Simulation summary

[spin-polarised G₀W₀@r2SCAN (with PBEsol+U's spin-orbit coupling added)] rhombohedral BaNi₂As₂O₈ in R-3: conduction band edge spin splitting (r2SCAN+G0W0 with SOC) = 0.00 eV, spin–orbit-corrected G₀W₀(r²SCAN) bandgap = 4.62 eV, r2SCAN+G0W0+SOC separation between the conduction band edge and the lowest unoccupied d state = 0.48 eV